{"compound": "monoclinic gadolinium oxide", "method": "TASK", "largest spin moment on one atom [μB]": 6.749}
{"compound": "Sc2Ti2Sn2N", "space_group": "I4/mmm", "system": "(001) surface, 22.1 Å film", "method": "r²SCAN", "density of states within about 0.2 eV of the Fermi level [states/eV per atom]": 0.715}
{"compound": "Ga7CuBa2", "space_group": "P4mm, #99", "system": "neutral Ba vacancy (VBa) (next to 4 Cu and 12 Ga), 30-atom cell, from the pure elements", "method": "WC", "remark": "doubtful: it includes the strain energy of another functional's geometry", "formation energy [eV]": 3.87}
{"compound": "AgLaSeTe(11-20)", "space_group": "R-3m, #166", "system": "7.1 Å film", "method": "PBEsol", "ionization energy [eV]": 4.46}
{"compound": "TaRuAu", "space_group": "I4mm", "method": "HSE06", "calculated band gap [eV]": 0.35}
{"compound": "GaRuMg2(10-10)", "space_group": "P63/mmc, #194", "system": "14.9 Å film", "method": "PBEsol", "surface energy [J/m2]": 1.66}
{"compound": "CuRu2NbTa2", "system": "(110)-oriented film, about 8 Å thick, with Ir for the outermost Ru", "method": "LDA", "work function [eV]": 4.23}
{"compound": "In5GaP3Sb3", "space_group": "P3m1", "system": "Sn substituting for Sb (site 1 of 3), 1 in 9", "method": "r²SCAN", "lattice constant a [Å]": 4.336, "lattice constant c [Å]": 21.59, "mean distance from the doped site to its 4 nearest neighbours [Å]": 2.748, "change in volume per atom [%]": 0.013}
{"compound": "Zn4CoHf5(110)", "space_group": "P4/mmm, #123", "system": "9.1 Å film", "method": "HSE06", "calculated band gap [eV]": 0.00}
{"compound": "PbIn2CaBr6", "space_group": "R3, #146", "system": "neutral Br vacancy (VBr) (site 1 of 2), 30-atom cell", "method": "HSE06", "calculated widest gap near the Fermi level [eV]": 1.890, "calculated gap between filled and empty levels [eV]": 1.163, "net spin moment of the cell [μB]": 1, "largest spin moment on one atom [μB]": 0.236}
{"compound": "GaInSe2", "space_group": "R3m, #160", "system": "substitutional Cd on the Ga site (CdGa) (site 1 of 2), 1 in 8", "method": "vdW-DF2", "substitution energy [eV]": 0.57}
{"compound": "Ga4AgCu3Pt8", "space_group": "Immm, #71", "method": "SG4", "density of states within about 0.4 eV of the Fermi level [states/eV per atom]": 0.269}
{"compound": "AuYO", "space_group": "P4/nmm, #129", "system": "substitutional La on the Y site (LaY), 1 in 8", "method": "HSE06", "calculated gap between filled and empty levels [eV]": 0.000}
{"compound": "ScNa2O6I(11-20)", "space_group": "R-3, #148", "system": "8.2 Å film", "method": "r²SCAN", "mean distance to the nearest neighbour [Å]": 1.929, "distance between the film's outermost nuclei [Å]": 7.666, "shortest distance between two atoms [Å]": 1.783}
{"compound": "Sc4SnC2Se", "space_group": "P-6m2", "method": "PET-MAD-S 1.6 (machine-learned potential)", "remark": "without LO-TO splitting", "highest zone-center phonon frequency [cm-1]": 548}
{"compound": "ReWTe4", "space_group": "P-1, #2", "method": "r²SCAN+D3(BJ)", "formation energy [eV/atom]": -0.09}
{"compound": "PdBa2O3(001)", "space_group": "Immm, #71", "system": "19.8 Å film", "method": "r²SCAN", "surface energy [J/m2]": 0.50}
{"compound": "La2GaAl2Ge", "space_group": "P-6m2", "system": "(11-20) surface, 6.5 Å film", "method": "r²SCAN", "mean distance to the nearest neighbour [Å]": 2.738, "distance between the film's outermost nuclei [Å]": 4.619, "shortest distance between two atoms [Å]": 2.458}
{"compound": "Sn2InPd2Au(10-10)", "space_group": "P-3m1, #164", "system": "15.9 Å film", "method": "PBEsol", "calculated band gap [eV]": 0.00}
{"compound": "Al2In6P5As3", "space_group": "P1, #1", "system": "substitutional Si on the Al site (SiAl) (next to 2 As and 2 P), 1 in 4", "method": "r²SCAN", "lattice constant a [Å]": 4.172, "lattice constant b [Å]": 7.167, "lattice constant c [Å]": 14.35, "mean distance from the doped site to its 4 nearest neighbours [Å]": 2.380, "change in volume per atom [%]": -0.043}
{"compound": "Hg2AsCl2", "space_group": "C2/m", "system": "neutral As vacancy (site 2 of 2), 40-atom cell", "method": "HSE06", "remark": "doubtful", "calculated widest gap near the Fermi level [eV]": 1.350, "net spin moment of the cell [μB]": 1}
{"compound": "ZnRh3Cr2(101)", "space_group": "P4/mmm, #123", "system": "8.5 Å film", "method": "HSE06", "density of states within about 0.2 eV of the Fermi level [states/eV per atom]": 0.400, "spin polarisation near the Fermi level [%]": 37.52, "largest spin moment on one atom [μB]": 3.712}
{"compound": "TaTi6SiC4", "space_group": "P-6m2, #187", "system": "neutral Ta vacancy (VTa), 48-atom cell", "method": "HSE06", "density of states within about 0.4 eV of the Fermi level [states/eV per atom]": 0.296}
{"compound": "Ga2CuSc2", "space_group": "C2/m, #12", "system": "neutral Cu on the Sc site (CuSc) (10-fold site), 30-atom cell", "method": "r²SCAN", "density of states within about 0.4 eV of the Fermi level [states/eV per atom]": 0.535}